Simulation summary

Task: estimate the r²SCAN result for Rh interstitial in a-Ta75Si25 (relaxation started from the biggest holes in the network, averaged over sites) (remark: a learned potential made the glass).
Answer: Bader charge of Rh at rest -1.51 e, Bader volume of Rh at its equilibrium site 18.2 Å³, magnetic moment of Rh at its equilibrium site 0.0 Bohr magnetons and nearest-neighbor distance of Rh in the relaxed structure 2.34 Å

Task: estimate the r2SCAN on r2SCAN+rVV10 geometries result for a surface Rh atom (bonded to 9 Rh, and to N of the adsorbate; 0.1 Å above the adsorbate-free surface's top heavy atom; one of 2 alike) beside intact adsorbed SiH(NMe2)3 on clean Rh(111) surface (at a coverage of 1.01/nm²) (remark: partly dissociated, with a bond stretched by over 18%; at best metastable, as a reacted form is lower).
Answer: ground-state Bader charge of Rh 0.15 e and final-state partial charge on Rh from Bader analysis, including the charge of the core hole 0.02 e

Task: estimate the r2SCAN+rVV10 result for isolated Rh atom on substrate-free 1T-HfSe2 single layer with a cross-layer Se vacancy pair on nearest-neighbour top and bottom sites (as adsorbed).
Answer: Bader charge of Rh -1.09 e and shortest Rh-Hf distance 2.53 Å

Task: estimate the rev-vdW-DF2 result for one Rh atom on free-standing pristine monolayer 1H-TaS2 (where it lands).
Answer: Bader charge of Rh -0.13 e, Hirshfeld-partitioned spin magnetization on Rh 0.00 Bohr magnetons, net spin magnetization 0 Bohr magnetons, shortest Rh-S distance 2.23 Å and shortest Rh-Ta distance 2.68 Å